GeSi5N8 (space group #82), neutral vacancy on the N sublattice (VN) (next to 3 Si), 28-atom cell / PBE / average displacement of first-nearest-neighbor atoms away from the defect site: -0.046 Å / displacement d_max of the most displaced host atom: 0.169 Å
GeSi15 (space group #8), neutral vacancy on the Si sublattice (VSi) (site 12 of 15), 48-atom cell / r2SCAN / average displacement of first-nearest-neighbor atoms away from the defect site: -0.197 Å / displacement d_max of the most displaced host atom: 0.451 Å
SnHf2S6 (space group #164), neutral vacancy on the S sublattice (VS) (site 1 of 3), 36-atom cell / r2SCAN+D3(BJ) / average displacement of first-nearest-neighbor atoms away from the defect site: 0.068 Å / displacement d_max of the most displaced host atom: 0.069 Å
Hf5CN4 (space group #166), neutral vacancy on the N sublattice (VN) (site 1 of 2), 30-atom cell / LDA / average displacement of first-nearest-neighbor atoms away from the defect site: 0.060 Å / displacement d_max of the most displaced host atom: 0.077 Å
MnCrO4 (space group #65), neutral Mn antisite on the Cr site (MnCr), 24-atom cell / PBE / average displacement of first-nearest-neighbor atoms away from the defect site: -0.003 Å / displacement d_max of the most displaced host atom: 0.010 Å
Ge2SiN4 (space group Cc), neutral Si vacancy, 28-atom cell / PBE / average displacement of first-nearest-neighbor atoms away from the defect site: 0.133 Å / displacement d_max of the most displaced host atom: 0.245 Å
InGa6As2Sb5 (space group R3m), neutral Sb-on-As antisite (next to 1 Ga and 3 In), 42-atom cell / r2SCAN / average displacement of first-nearest-neighbor atoms away from the defect site: 0.136 Å / displacement d_max of the most displaced host atom: 0.144 Å
Mo3WN2 (space group #25), neutral vacancy on the W sublattice (VW) (site 1 of 2), 24-atom cell / LDA / average displacement of first-nearest-neighbor atoms away from the defect site: -0.010 Å / displacement d_max of the most displaced host atom: 0.110 Å
GeSi2O6 (space group #5), neutral Si antisite on the Ge site (SiGe), 36-atom cell / PBE / average displacement of first-nearest-neighbor atoms away from the defect site: -0.122 Å / displacement d_max of the most displaced host atom: 0.153 Å
MoW2N3 (space group #38), neutral vacancy on the W sublattice (VW) (site 2 of 2), 30-atom cell / r2SCAN / average displacement of first-nearest-neighbor atoms away from the defect site: 0.069 Å / displacement d_max of the most displaced host atom: 0.108 Å
MoW6Ta (space group #166), neutral Mo antisite on the W site (MoW) (next to 3 Mo, 1 Ta and 4 W), 32-atom cell / r2SCAN / average displacement of first-nearest-neighbor atoms away from the defect site: -0.002 Å / displacement d_max of the most displaced host atom: 0.006 Å
Ga2In2Se3Te (space group #156), neutral Te antisite on the Se site (TeSe) (site 3 of 3), 32-atom cell / PBE+D3(BJ) / average displacement of first-nearest-neighbor atoms away from the defect site: 0.077 Å / displacement d_max of the most displaced host atom: 0.077 Å
PdPtSi (space group #119), neutral Pd antisite on the Pt site (PdPt), 24-atom cell / r2SCAN / average displacement of first-nearest-neighbor atoms away from the defect site: 0.019 Å / displacement d_max of the most displaced host atom: 0.019 Å
Hf2Ta3Nb3C8 (space group P1), neutral C vacancy (site 5 of 8), 32-atom cell / r2SCAN / average displacement of first-nearest-neighbor atoms away from the defect site: 0.065 Å / displacement d_max of the most displaced host atom: 0.096 Å
ZrTi2HfS8 (space group #10), neutral vacancy on the S sublattice (VS) (next to 2 Hf and 1 Ti), 24-atom cell / PBE+D3(BJ) / average displacement of first-nearest-neighbor atoms away from the defect site: 0.066 Å / displacement d_max of the most displaced host atom: 0.113 Å
In3N2As (space group P63mc), neutral N vacancy (site 2 of 2), 36-atom cell / PBE / average displacement of first-nearest-neighbor atoms away from the defect site: -0.050 Å / displacement d_max of the most displaced host atom: 0.202 Å
Pd2SrGe2 (space group #139), neutral Pd antisite on the Ge site (PdGe), 25-atom cell / PBE / average displacement of first-nearest-neighbor atoms away from the defect site: 0.126 Å / displacement d_max of the most displaced host atom: 0.150 Å
WTaS4 (space group #164), neutral vacancy on the S sublattice (VS) (site 1 of 4), 36-atom cell / PBE+D3(BJ) / average displacement of first-nearest-neighbor atoms away from the defect site: 0.167 Å / displacement d_max of the most displaced host atom: 0.373 Å
GaInAs2 (space group #1), neutral In antisite on the Ga site (InGa) (site 1 of 3), 24-atom cell / PBEsol / average displacement of first-nearest-neighbor atoms away from the defect site: 0.111 Å / displacement d_max of the most displaced host atom: 0.124 Å
CuSnPF (space group #123), neutral Sn antisite on the Cu site (SnCu), 32-atom cell / PBE / average displacement of first-nearest-neighbor atoms away from the defect site: 0.307 Å / displacement d_max of the most displaced host atom: 0.929 Å
Co4NbTa (space group #216), neutral Nb antisite on the Co site (NbCo), 24-atom cell / PBEsol / average displacement of first-nearest-neighbor atoms away from the defect site: 0.034 Å / displacement d_max of the most displaced host atom: 0.115 Å
Bi7AsSe4 (space group #156), neutral vacancy on the Se sublattice (VSe) (site 1 of 4), 36-atom cell / PBE / average displacement of first-nearest-neighbor atoms away from the defect site: 0.094 Å / displacement d_max of the most displaced host atom: 0.250 Å
In4PSb3 (space group P-4m2), neutral Sb-on-P antisite, 32-atom cell / PBEsol / average displacement of first-nearest-neighbor atoms away from the defect site: 0.191 Å / displacement d_max of the most displaced host atom: 0.193 Å
TaTiSi2 (space group #166), neutral Ti antisite on the Ta site (TiTa), 28-atom cell / PBE / average displacement of first-nearest-neighbor atoms away from the defect site: -0.024 Å / displacement d_max of the most displaced host atom: 0.024 Å